Simulation summary

shorted FeCAP made of (111)-oriented Pca21 ZrO₂ and Ru(0001) electrodes, 6 cation planes thick, hcp Ru strained to fit the film, abrupt single-domain model, polarization counted from cubic fluorite, with 1/2 N added for each outermost cation at its top interface, polarized toward the top interface by RPBE on r2SCAN+rVV10 geometries (remark: not checked against measurements; includes any change in the interface's reconstruction) -> energy change from the stoichiometric interface (relative to N2 at 0 K, uncorrected) -0.41 eV per N added
wurtzite Al₀.₆₇Sc₀.₃₃N(0001) capacitor with short-circuited W(110) electrodes, 8 cation planes thick, ordered alloy with zigzag chains of the rarer cation, bcc W strained to fit the film, abrupt single-domain model, with 2/3 N added for each outermost cation at its top interface, polarized away from the top interface by RPBE on r2SCAN+rVV10 geometries (remark: not checked against measurements; an electrode reconstructed; includes any change in the interface's reconstruction) -> energy change from the stoichiometric interface (relative to N2 at 0 K, uncorrected) -0.24 eV per N added